Computed values

With HSE06, we obtain for ZnNi2Co(10-10) in R-3m (slab thickness = 3.6 Å) (remark: doubtful) a work function Φ of 4.2 eV.
With HSE06, we obtain for a (110) film of VRu (about 8 Å thick) a work function Φ of 4.7 eV.
Calculations on a film, in (110) orientation, of In4Ti5 (thickness ~7 Å, Pb replacing the outermost In atoms) with SCAN+rVV10 yield a work function Φ of 4.3 eV.
Calculations on MoHfN2(100) in Pnma (slab thickness = 5.4 Å) with PBEsol yield a work function Φ of 4.6 eV.
Calculations on the Ag_Sn defect in a sheet of SnAt2 (substituted fraction x = 1/12) with r2SCAN yield a work function Φ of 5.6 eV.
Calculations on the (100) surface of Nb2PdSi2 in P4/mbm (12.8 Å film) with r²SCAN+SOC yield a work function Φ of 3.8 eV.
Calculations on MoZrGe(001) in Pnma (slab thickness = 4.1 Å) with HSE12s yield a work function Φ of 4.3 eV.
Calculations on a film, in (001) orientation, of In2Ag3Au4 (slab thickness of about 8 Å, indexed in the ordered cell, Ag atoms nearest the surface replaced with Cu) with PBEsol (remark: doubtful) yield a work function Φ of 4.3 eV.
With PBEsol, we obtain for Rh2Cr(10-10) in P6_3/mmc (slab thickness = 4.6 Å) (remark: doubtful) a work function Φ of 4.8 eV.
Calculations on a (110) film of TbPd2Sn (about 10 Å thick, with Pb for the outermost Sn) with PBEsol yield a work function Φ of 3.4 eV.
Calculations on AlAg(110) in P4/mmm (slab thickness = 10.1 Å) with PBEsol yield a work function Φ of 4.5 eV.
With LDA, we obtain for NbTiSi4(001) in C2/m (slab thickness = 21.5 Å) a work function Φ of 4.5 eV.
Calculations on the (001) surface of RhCo in I41/amd (12.9 Å film) with r2SCAN (remark: doubtful) yield a work function Φ of 4.7 eV.
With r²SCAN+D4, we obtain for AlAg4(101) in I4/m (slab thickness = 10.2 Å) a work function Φ of 4.2 eV.
With HSE12+SOC, we obtain for FeHfScMg(110) in P4mm (slab thickness = 8.6 Å) a work function Φ of 3.8 eV.
With r²SCAN+rVV10, we obtain for Sn2NiMg(100) in Cmmm (slab thickness = 9.2 Å) a work function Φ of 4.2 eV.